Computed values

(010) beta-NbNO surface, 5.0 Å slab by PBEsol => electron affinity (EA) 2.29 eV